When rhombohedral calcium magnesium bismuth iodide (CaMgBiI) (R-3m, no. 166) is calculated with rVV10, the bulk modulus is 24 GPa.

When rhombohedral RhCo4 intermetallic (R-3m, no. 166) is calculated with PET-OMat-S (machine-learned potential), the bulk modulus is 175 GPa.

When tetragonal FeNiZn2 intermetallic (P4/mmm, no. 123) is calculated with HSE, the bulk modulus is 115 GPa.

When rhombohedral silver calcium tin chloride (Ag2CaSnCl6) (R3, no. 146) is calculated with HSE, the bulk modulus is 28 GPa.

When hexagonal FeGa2Al6 intermetallic (P-62m, no. 189) is calculated with HSE, the bulk modulus is 81 GPa.

When MgZrNi4 (F-43m) is calculated with PET-OMat-S (machine-learned potential), the bulk modulus is 150 GPa.

We ran PET-OMat-S (machine-learned potential) on tetragonal NiNbAl2 intermetallic (P4/mmm, no. 123) and found that its bulk modulus is 145 GPa.

When rhombohedral Cd4HgSeTe4 (R3m, no. 160) is calculated with PET-OMat-S (machine-learned potential), the bulk modulus is 35 GPa.